NaYbB4H16 (C2/c, monoclinic) was studied in r2SCAN meta-GGA, where its conduction-band density-of-states effective mass equals 22 mₑ, its electron effective density of states (Nc) at 300 K equals 2.7e+21 cm⁻³, its energy offset of the next same-spin conduction band equals 0.00 eV, its hole effective mass m_h* equals 16 mₑ, its m_dh* equals 8.5 mₑ and its effective DOS N_v (T = 300 K) equals 6.3e+20 cm⁻³.